DFT results

| Crystal | Space group | Case | Method | Remark | Result |
|---|---|---|---|---|---|
| Ta5Al3 | Cmmm, orthorhombic | In substituting for Al (In(Al)) (next to 4 Al and 8 Ta), 1 in 12 | DFT (LDA) | - | DOS within ~0.4 eV of EF 0.616 states/eV per atom |
| Si3CGe2 | P3m1, trigonal | Sn substituting for Ge (Sn(Ge)) (site 1 of 2), 1 in 8 | DFT (PBEsol) | - | DOS within ~0.4 eV of EF 0.169 states/eV per atom |
| Zr3PdNi3As4 | Pm, monoclinic | neutral Pd on the Ni site (Pd(Ni)) (11-fold site), 33-atom cell | DFT (r2SCAN) | - | DOS within ~0.4 eV of EF 0.336 states/eV per atom |
| MnRu5 | Amm2 | - | DFT (r2SCAN) | - | DOS within ~0.4 eV of EF 0.872 states/eV per atom |
| Ti4Ni7Ge6 | Im-3m | - | TPSS | - | DOS within ~0.4 eV of EF 0.892 states/eV per atom |
| Nb3As2P | Imm2, orthorhombic | neutral P on the As site (P(As)) (site 2 of 3), 36-atom cell | BEEF-vdW | - | DOS within ~0.4 eV of EF 0.289 states/eV per atom |
| iridium | I4/mmm, tetragonal | substitutional Nb (Nb(Ir)), 1 in 36 | LDA (VWN) | - | DOS within ~0.4 eV of EF 0.931 states/eV per atom |
| Ti2V11 | R-3m, rhombohedral | neutral vacant vanadium site (Va(V)) (16-fold site), 52-atom cell | r2SCAN+rVV10 | - | DOS within ~0.4 eV of EF 1.274 states/eV per atom |
| MgFeCr4O8 | Imm2 | - | DFT (r2SCAN) | - | DOS within ~0.4 eV of EF 0.093 states/eV per atom; near-EF spin polarization -98.83 %; largest on-site spin moment 3.534 Bohr magnetons |
| MgScZn3 | P21/m, monoclinic | neutral Mg on the Zn site (Mg(Zn)) (3-fold site), 40-atom cell | DFT (r2SCAN) | - | DOS within ~0.4 eV of EF 0.471 states/eV per atom |
| La6CO5 | C2/m, monoclinic | neutral vacant O site (Va(O)) (site 1 of 3), 36-atom cell | DFT (r2SCAN) | - | DOS within ~0.4 eV of EF 0.421 states/eV per atom |
| LaCoO3 | Pnma | - | DFT (PBEsol) | doubtful: the average over energy may be far from the value at the Fermi level itself, and can even change the other way | DOS within ~0.4 eV of EF 0.691 states/eV per atom |
| CaAu2In | P63/mmc, hexagonal | - | r2SCAN+SOC | - | DOS within ~0.4 eV of EF 0.361 states/eV per atom |
| Ca2IrPt3Al4 | P-4m2, tetragonal | neutral Ne interstitial defect (Ne(i)), 30-atom cell | DFT (PBEsol) | - | DOS within ~0.4 eV of EF 0.407 states/eV per atom |
| CrPt | P4/mmm, tetragonal | neutral Pt on the Cr site (Pt(Cr)), 32-atom cell | DFT (r2SCAN) | not the ground state | DOS within ~0.4 eV of EF 1.040 states/eV per atom; near-EF spin polarization 35.39 %; total spin moment ms of the cell 36.74 Bohr magnetons; largest on-site spin moment 2.864 Bohr magnetons |
| Ni7Au2 | P-31m, trigonal | Pt substituting for Ni (Pt(Ni)) (next to 6 Au and 6 Ni), 1 in 21 | OFR2 | - | DOS within ~0.4 eV of EF 1.299 states/eV per atom; near-EF spin polarization -66.17 %; largest on-site spin moment 0.680 Bohr magnetons |
| CaPt4Ga6 | P-6m2, hexagonal | Pd substituting for Pt (Pd(Pt)) (10-fold site), 1 in 12 | hybrid DFT (HSE06) | - | DOS within ~0.4 eV of EF 0.308 states/eV per atom |
| Nb2Zn3Ga | R-3m, rhombohedral | Sc substituting for Nb (Sc(Nb)), 1 in 8 | MS1 | - | DOS within ~0.4 eV of EF 0.474 states/eV per atom |
| Pd8Ge | I4/mmm, tetragonal | neutral vacant Pd site (Va(Pd)) (next to 1 Ge and 11 Pd), 27-atom cell | HSE12s | - | DOS within ~0.4 eV of EF 0.729 states/eV per atom |
| Sc2Rh3Ga | P-3m1 | neutral Rh vacancy (next to 3 Ga and 5 Sc), 36-atom cell | hybrid DFT (HSE06) | - | DOS within ~0.4 eV of EF 0.259 states/eV per atom |
| TiCoSi | P-62m, hexagonal | - | DFT (LDA) | - | DOS within ~0.4 eV of EF 0.737 states/eV per atom |
| HfNb2TiO8 | Pm, monoclinic | F substituting for O (F(O)) (site 4 of 8), 1 in 16 | DFT (r2SCAN) | - | DOS within ~0.4 eV of EF 0.289 states/eV per atom |
| Mg4Pd3 | R-3, rhombohedral | Li substituting for Pd (Li(Pd)), 1 in 12 | DFT (PBEsol) | doubtful | DOS within ~0.4 eV of EF 0.381 states/eV per atom |
| CsCl-type PdIn | - | Ti substituting for In (Ti(In)), 25% Ti | DFT (PBEsol) | - | DOS within ~0.4 eV of EF 0.791 states/eV per atom; near-EF spin polarization 19.98 % |